DFT results

| crystal | symmetry | case | theory | result |
|---|---|---|---|---|
| titanium(III) oxychloride (TiOCl) | No. 59 | at T = 300 K | r²SCAN+U+rVV10 | median velocity of phonons carrying heat along the worst-conducting direction 1.8 km s⁻¹; median heat-carrier lifetime in the least thermally conductive direction 54 ps |
| La2MnAgAs2O2 | P-4m2 | at 300 K | r²SCAN | median group velocity of heat-carrying phonons along the direction of highest thermal conductivity 1.7 km s⁻¹; κ-weighted median phonon lifetime for transport along the most conductive direction 5.3 ps |